DFT results

clean W(110) surface versus an a-SiO2 surface with 4.1 OH groups per nm², initial uptake of bis(cyclopentadienyl)dimethylhafnium after the inhibitor 3-hexyne (100 Pa; a layer with a one-molecule gap in each cell wherever it stays), precursor at 10 Pa | transition-state theory on r²SCAN+rVV10 (no better than guessing on published processes) (remark: this method missed its lab check on sticking probabilities; first steps on ideal surfaces, not a film's selectivity; one patch of a glass that a learned potential made; the limits are for a further step that takes 1 s or no time; the slab has a lower form; this approach missed its lab check on selectivity; uptake on W(110) is rough) | lower limit of log10 of the uptake rate on W(110) over that on SiO2 (350 °C) -22.3 | upper limit of log10 of the uptake rate on W(110) over that on SiO2 (350 °C) -21.3